r²SCAN+rVV10 predicts that substoichiometric polar Pca2_1 HfO2 with uncompensated oxygen vacancies occupying 3.12% of the O sublattice (coherent with the polar phase's (001) plane at -2% biaxial strain, in its own energetically preferred orientation, Hf32O62 simulation cell) has an average QTAIM atomic charge of Hf of 2.65 e and an average QTAIM atomic charge of O of -1.37 e.